bare bixbyite-type Sc<sub>2</sub>O<sub>3</sub>(111), reaction Sc* + NbCl5(g) → [1 Nb in Sc's place, with 2 Cl adsorbed]* + ScCl3(g) at a top Sc atom (originally bonded to 5 O), 1.67 nm² cell by ωB97M-V//r²SCAN+rVV10 (remark: not checked against measurements) → conversion-step reaction energy (negative = exothermic) -3.75 eV
bare rutile TiO2(110), reaction Ti* + 2 GaCl3(g) → [2 Ga in Ti's place, with 2 Cl adsorbed]* + TiCl4(g) at a top Ti atom (originally bonded to 5 O), 1.15 nm² cell by r²SCAN+rVV10 (remark: not checked against measurements; sensitive to the slab's thickness; the new atom lies far from the old one's site) → conversion-step reaction energy (negative = exothermic) -1.28 eV
bare h-La<sub>2</sub>O<sub>3</sub>(0001) slab, reaction La* + HfCl4(g) → [1 Hf in La's place, with 1 Cl adsorbed]* + LaCl3(g) at a top La atom (originally bonded to 6 O), 1.20 nm² cell by RPBE//r²SCAN+rVV10 (remark: not checked against measurements) → conversion-step reaction energy (negative = exothermic) -0.47 eV